At the a test of r2SCAN's magnetic order (no splitting calculated) level, InO₄Os (P2/c, No. 13) (remark: not an altermagnet) shows a HSE06-calculated average altermagnetic (AM) splitting of opposite-spin bands of 0.000 eV.
At the derived from ABINIT (r2SCAN) and from the RPA on formation and cohesion (on r2SCAN's orbitals) level, zincblende indium monobismuthide shows a RPA formation energy minus that of the density functional of 0.10 eV/atom.
At the r2SCAN+rVV10 level, ClF₃Tc (I4mm, No. 107) shows a ΔEf of -1.94 eV/atom.
According to r2SCAN, ScMg2Si2 (P63/mmc) has a net magnetization of 0.00 μB per atom.
At the HSE06 level, BMgNiO₄ (Pnma, No. 62) shows a calculated Eg^dir of 2.32 eV, a calculated density of 4.24 g/cm^3 and a formation energy with respect to competing phases of 7 meV/atom.
At the r2SCAN level, Pd₈Si (Pbcm, No. 57) shows a calculated density of 10.97 g/cm^3, a formation energy with respect to competing phases of 18 meV/atom, a crystal binding energy relative to isolated atoms of 4.42 eV/atom and a DOS at EF of 0.98 per eV per atom.
At the r2SCAN level, C₂CdTi₃ (R3̄m, No. 166) shows a rigidity modulus of 61.1 GPa and a Young's modulus (Y) of 160 GPa.
According to HSE06, R8 Ge (R-3) has a calculated E_gap of 0.00 eV.
At the r2SCAN level, Au₂Cs₂Sn (Fdd2, No. 43) shows a calculated density of 6.90 g/cm^3, a formation energy with respect to competing phases of -19 meV/atom and a crystal binding energy relative to isolated atoms of 2.70 eV/atom.
According to r2SCAN+rVV10, Ni₃P₃V (Cmcm, No. 63) has a maximum local moment m_max of 1.34 μ_B, a saturation magnetization of 0.00 T, an absolute DOS spin polarization at EF of 0.00 % and an E(lowest non-FM order) − E(FM) of -49 meV per magnetic atom.
At the r2SCAN level, BiLiRhSc (F4̄3m, No. 216) shows a ΔEf of -0.71 eV/atom.
At the r2SCAN+U+rVV10 level, C₂CuFeO₆ (P1̄, No. 2) shows a maximum local moment m_max of 3.45 μ_B, a saturation magnetization of 0.00 T and an E(lowest non-FM order) − E(FM) of -5 meV per magnetic atom.